cubic Rh₂LiAs (Fm3̄m), (110) surface, 4.1 Å slab
functional: LDA
density of states within about 0.2 eV of the Fermi energy: 0.777 states/eV per atom